According to rev-vdW-DF2//PBE0-D3(BJ), the gas-phase reaction Co(iPr-amd)2 → Co(iPr-amd) + iPr-amd (iPr-amd: N,N'-diisopropylacetamidinate) (remark: not checked against measurements) has a reaction enthalpy at 298 K of 362.9 kJ/mol. At the r2SCAN with semicore states level, a Zn atom (bonded to 4 O at 1.98 to 2.15 Å) in amorphous In-Zn-O with In:Zn = 1:3 (quenched sample no. 1, free of defects) (remark: such values missed their lab check; a learned potential made the glass) shows a quadrupole coupling C_Q of ⁶⁷Zn of 18.1 MHz. According to HSE06 on r2SCAN geometries, an O atom (bonded to 2 In and 1 Ga; to 1 In, 1 Ga and 1 Zn without the defect; 3.98 Å from the defect) at an O vacancy holding one H (charge -1; as H on metal; the missing O was bonded to 1 In, 1 Ga and 2 Zn; nearest metals Zn at 1.9 Å, Ga at 1.9 Å, Zn at 2.4 Å, In at 3.2 Å and Ga at 3.4 Å) in a-InGaZnO (In:Ga:Zn = 3:1:2) (remark: such values missed their lab check; a learned potential made the glass; it may ionize in a larger cell; metals trap two of the electrons, and in HSE06 such forms are almost never as stable as charge +1) has a quadrupole coupling C_Q of ¹⁷O of 5.18 MHz. At the r2SCAN ΔSCF on r2SCAN+rVV10 geometries level, a C atom (in C13H17HfO; bonded to 3 H and C; one of 2 alike) of the adsorbed product of the step O-H* + Hf(MeCp)2Me(OMe) → O-Hf(MeCp)2(OMe)* + CH4 on OH-terminated α-cristobalite SiO<sub>2</sub>(101) bearing 4.9 single Si–OH groups per square nanometer (adsorbed at an areal density of 0.61/nm²) (remark: not checked against measurements; the product may have lower forms) shows a core-level C 1s binding-energy shift (relative to C bonded to 3 H and C in gaseous Hf(MeCp)2Me(OMe)) of -0.20 eV, an initial-state part of the C 1s shift (relative to C bonded to 3 H and C in gaseous Hf(MeCp)2Me(OMe)) of 0.45 eV and a final-state (screening) part of the C 1s shift (relative to C bonded to 3 H and C in gaseous Hf(MeCp)2Me(OMe)) of -0.65 eV. According to HISS, interstitial H in amorphous In-Zn oxide (In:Zn = 1:2) (Fermi level at the conduction band minimum, against ½H2) (remark: a learned potential made the glass; the activation energy is too high, to judge by measurements) has a standard deviation over samples of the lowest formation energy plus long-range migration barrier (charge +1) of 0.10 eV. According to HISS, an In substitutional on Hf (InHf) in m-HfO<sub>2</sub> (μ<sub>tot</sub>(q = 0) = 1 μB, μ<sub>tot</sub>(q = -1) = 0 μB) (remark: the same atoms are lower as another defect; such values missed their lab check) has an effective phonon energy (charge 0, along the 0/-1 configuration coordinate) of 28 meV, a relaxation energy (charge -1, from the geometry of charge 0) of 1.58 eV, a Huang Rhys factor (charge -1, from the geometry of charge 0) of 45, an effective phonon energy (charge -1, along the 0/-1 configuration coordinate) of 31 meV and an emission width at 0 K (electron capture at charge 0) of 0.60 eV. According to r²SCAN, iron-doped HfO<sub>2</sub> in the polar Pca2_1 phase, Fe on 12.5% of cation sites with compensating V_O on 3.12% of O sites (0 GPa, one Hf<sub>28</sub>Fe<sub>4</sub>O<sub>62</sub> quasirandom supercell, spatially uniform +P to −P switching, tetragonal pathway) (remark: not checked against measurements) has a switching barrier of 83.2 meV per formula unit, an energy of the reversed state relative to the start, with the dopants left in place of 65.3 meV per formula unit and a spontaneous polarization (half the charge switched along c) of 40.1 μC/cm². At the LAK with a full core hole on r2SCAN geometries level, an O atom (neighbours Ga at 1.84 Å (which has 5 O), Zn at 2.05 Å (6 O), In at 2.09 Å (5 O)) in amorphous InGaZnO4 (defect-free, quenched sample 2, 1 eV broadening, energy scale calibrated to ZnO's measured peak) (remark: not checked against measurements; a learned potential made the glass) shows a peak cross-section of the O K-edge absorption (1st of 3 peaks) of 1.02 Mb, a peak cross-section of the O K-edge absorption (2nd of 3 peaks) of 0.57 Mb and a peak cross-section of the O K-edge absorption (3rd of 3 peaks) of 0.46 Mb. At the r2SCAN+SOC level, ScCd<sub>7</sub> (#63) (geometry optimized at the r²SCAN level, axis convention a < c < b) shows a ballistic conductance per area (across the (111) plane) of 0.428 ×10¹⁵ S/m². At the transition-state theory on CCSD(T)//PBE0-D3(BJ) level, the gas-phase reaction WOF4 + SiH4 → W(O)HF3 + SiH3F (remark: not checked against measurements) shows a log10 of the rate per molecule in s⁻¹ under 100 Pa of the co-reactant (200 °C) of -8.0, a log10 of the rate per molecule in s⁻¹ under 100 Pa of the co-reactant (300 °C) of -6.1 and a log10 of the rate per molecule in s⁻¹ under 100 Pa of the co-reactant (400 °C) of -4.7. At the HSE06 (relaxed in HSE06) level, one N atom replacing one O atom in amorphous In-Ga-Zn oxide (In:Ga:Zn atomic ratio 1:1:2) (O site originally coordinated by two Ga at 1.86 and 1.88 Å and one Zn at 1.99 Å) (remark: a learned potential made the glass; not checked against measurements, and a related check on crystals missed; one site in one model; includes a lasting rearrangement of the glass) shows an effective correlation energy U of 0.80 eV. At the r2SCAN+rVV10 level, AlN in the layered hexagonal phase, with the layers constrained to be flat (fully relaxed cell) shows a lattice constant a of 3.290 Å and a lattice constant c of 4.133 Å. According to PBEsol ΔSCF on r2SCAN+rVV10 geometries, a surface Al atom (bonded to 3 O, and to O of the adsorbate; 0.4 Å above the adsorbate-free surface's top heavy atom) beside reacted CF3COOH (split into C2F3O2 (on Al) and H (on O)) on bare α-Al<sub>2</sub>O<sub>3</sub> (0001) substrate (adsorbed at an areal density of 0.73/nm²) (remark: its lab check passed, but had no case like this; other products may be lower) has a core-level Al 2p3/2 binding-energy shift (relative to the substrate's own line) of -0.06 eV. According to harmonic transition-state theory on r2SCAN+rVV10//rev-vdW-DF2, O* + HF* → F* + OH* on Rh(111) (remark: the same calculation in rev-vdW-DF2 missed its lab check on barriers; the slab's lower magnetic state isn't used) has a log10 of the backward rate constant in s⁻¹ (300 °C, per site at unit coverages) of 12.1. According to PBE0-D3(BJ)//ωB97X-D3(BJ), the gas-phase dissociative ionization e⁻ + GaCl3(NCMe) → GaCl2(NCMe)⁺ + Cl + 2 e⁻ (NCMe: acetonitrile) (remark: not checked against measurements) has a thermochemical threshold energy at 0 K of 10.68 eV. At the PBEsol + transition-state theory with r2SCAN vibrations level, Ni<sub>5</sub>Al<sub>3</sub> (#65) (Al-rich by 0.2 at.%, lattice parameter a smaller than b) (remark: the same calculation in r2SCAN missed its lab check on diffusion in compounds; a lower path may exist) shows a Arrhenius activation energy at 300 °C of the net-transport (not tracer) diffusivity of Ni (along b) of 2.24 eV, a log10 of the net-transport (not tracer) diffusivity of Ni in cm²/s at 100 °C (along b) of -32.6, a log10 of the net-transport (not tracer) diffusivity of Ni in cm²/s at 300 °C (along b) of -22.0 and a log10 of the net-transport (not tracer) diffusivity of Ni in cm²/s at 400 °C (along b) of -19.1. According to LC-ωPBE-D3(BJ)/SMD//B3LYP-D4, the aqueous cleavage of the Si-F bond of Si(OSiH3)(OH)2-F (a cluster model of fluorinated SiO2) by acid hydrolysis with H3O⁺ (3 additional explicit water molecules, 1 M etchant, associative mechanism) (remark: this method missed its lab check; probably too high, as the hydronium must stay beside the bond) has a Gibbs energy of the reactant complex relative to the separated reactants (25 °C) of 34.6 kJ/mol, a Gibbs energy of the first transition state relative to the separated reactants (Si-O forms, 25 °C) of 71.3 kJ/mol, a Gibbs energy of the first intermediate relative to the separated reactants (adduct, 25 °C) of 62.5 kJ/mol, a Gibbs energy of the second transition state relative to the separated reactants (H transfer, 25 °C) of 86.2 kJ/mol, a Gibbs energy of the second intermediate relative to the separated reactants (adduct, 25 °C) of 80.1 kJ/mol and a Gibbs energy of the third transition state relative to the separated reactants (Si-F breaks and H transfer, 25 °C) of 103.2 kJ/mol. At the GGA-PBEsol level, diffusion of the interstitial Cu along the Σ5 (310)[001] symmetric tilt grain boundary in rock-salt TiN (remark: not checked against measurements) shows a segregation energy from the same defect in bulk TiN (negative if bound) of -5.97 eV. According to RPBE//rev-vdW-DF2, H-H bond scission in adsorbed H<sub>2</sub> to give 2 H* on Ir(111) precovered by 16.5 Si nm⁻² (cell cross-section 1.03 nm^2) (remark: the layer has a lower arrangement that the search missed; the layer is metastable) has a reverse activation barrier from the separately adsorbed products of 1.85 eV and an energy of the transition state relative to the gas-phase reactant of 0.77 eV. According to r2SCAN molecular dynamics, the recoil ejection of F from the surface of HF-modified H:Si(100)-(2×1) (1.7 added HF/nm², originally one H per dimer atom) (single recoil event of 7.781 eV, F knocked outward at 0° to the surface normal, starting 0.13 Å below the highest atom, 1 F-Si bond to the substrate, 1.18 nm² supercell at 0 K) has a force pulling the F back (at 6.26 fs) of 3.75 eV/Å, a force pulling the F back (at 13.45 fs) of 3.25 eV/Å, a force pulling the F back (at 20.51 fs) of 2.62 eV/Å, a force pulling the F back (at 31.01 fs) of 1.99 eV/Å, a force pulling the F back (at 43.01 fs) of 1.04 eV/Å and a force pulling the F back (at 58.01 fs) of 0.47 eV/Å. At the r2SCAN+rVV10 level, the reaction IMe → C5H7N2* + H* (by C-H scission; IMe = 1,3-dimethylimidazol-2-ylidene) on clean (0001) facet of Ru (simulation cell cross-section 1.01 nm²) (remark: not checked against measurements) shows a reaction energy (from the separated reactants to the adsorbed products, with the surface annealed) of -3.33 eV. According to r2SCAN+rVV10 on rev-vdW-DF2 geometries, an ordered monolayer of the amine C12H27N (R-NH2 → RNH2*, R = dodecyl) on (001) face of bare monoclinic WO<sub>3</sub> (1.84 molecules/nm², 1 per cell) (remark: this kind of calculation missed its lab check; such changes were mostly too negative) has a change in work function on coating (the step in the vacuum level, with no band bending) of -1.28 eV. According to rev-vdW-DF2 on r2SCAN+rVV10 geometries, one CO molecule in organosilicate glass (SiCOH) with one methyl group to three Si (modelled as Si30C10O55H30) (at one cell's lowest site, centred 3.27 Å from the nearest atom of the undisturbed glass, closest contact O to H 2.89 Å) (remark: not checked against measurements; the glass is a bond-switching model; a lower site may be missing) has a solution energy (from the free gas, negative if bound) of -0.30 eV. According to r2SCAN+rVV10, 6-atom Al nucleus on a Pt(111) substrate (without surface reaction) (remark: this method missed its lab check; rests on an intact structure that is metastable against reacting with the surface) has an energy of the heaped or upright form less the flat-lying form of 1.84 eV. At the LDA level, HfO<sub>2</sub> (polar orthorhombic, No. 29) doped with Al and Nb on 6.25% and 6.25% of the cation sites respectively (0 GPa, one Hf<sub>28</sub>Al<sub>2</sub>Nb<sub>2</sub>O<sub>64</sub> quasirandom supercell, spatially uniform +P to −P switching, tetragonal pathway) (remark: the same calculation in r2SCAN+rVV10 missed its lab check; the tetragonal structure is distorted; real films switch at far lower fields) shows an intrinsic coercive field from the path's steepest slope (forward) of 13.6 MV/cm and an intrinsic coercive field from the path's steepest slope (backward) of 15.2 MV/cm. According to r2SCAN+rVV10, rutile TiO2 with 2 La for Ti and 2 interstitial Li in 8 formula units (lowest arrangement found, stress-free, space group Ima2, the ideal rutile cell's axes a ≤ b) (remark: not checked against measurements; the cell is polar, so this may be a frozen ferroelectric's response; undoped rutile TiO2 comes out much too soft; includes local shifts around the defects) has an ionic polarization from formal charges of 29.5 μC/cm². According to optB88-vdW//rev-vdW-DF2, the reaction PH2* → PH* + H* on Si-terminated CoSi2(111) (remark: not checked against measurements) has a reaction energy (each species adsorbed separately) of -0.18 eV. According to r2SCAN+SOC, LuNiC<sub>2</sub> (#38) (remark: not checked against measurements; the lattice has imaginary phonons at 295 K in one or more functionals) has a ballistic conductance per area (across the (111) plane) of 0.432 ×10¹⁵ S/m² and a ballistic conductance per area (mean over all planes) of 0.356 ×10¹⁵ S/m². At the r²SCAN level, a (10-14) twin boundary in TaN with the WC structure (remark: a lower structure may exist) shows a radius of the largest interstitial hole, to the nearest nucleus of 2.05 Å. At the LDA level, a (101) superlattice of rutile TiO2 and SnO2 (1 and 1 cation planes in turn, stress-free, space group Pc, the ideal rutile cell's axes) (remark: not checked against measurements) shows a lattice constant a of 4.620 Å, a lattice constant b of 4.655 Å, a lattice constant c of 3.072 Å, a volume per formula unit of 33.03 Å³ and a largest deviation of a cell angle from 90° of 0.1 degrees. According to LAK, SrAu<sub>2</sub>Ge<sub>2</sub> (#139) (r²SCAN geometry) has a product ρλ of resistivity and mean free path (constant mean free path, along a) of 16.9 ×10⁻¹⁶ Ω m², a product ρλ of resistivity and mean free path (constant mean free path, along c) of 11.0 ×10⁻¹⁶ Ω m² and a product ρλ of resistivity and mean free path (constant mean free path, from the conductivity's mean over directions) of 14.3 ×10⁻¹⁶ Ω m². At the CCSD(T)//ωB97X-D3(BJ) level, the gas-phase dissociative ionization e⁻ + MoO(OH) → MoO + OH⁺ + 2 e⁻ (remark: not checked against measurements; some of this molecule's thresholds have a large triples correction) shows a thermochemical threshold energy at 0 K of 17.95 eV.